DD-r2SCANH run on PtK2S2 (#36), at 4 GPa finished: computed minimum direct band gap = 3.489 eV
rev-vdW-DF2 run on SnInRhRu (#216) finished: formation energy from the elements = -0.2 eV/atom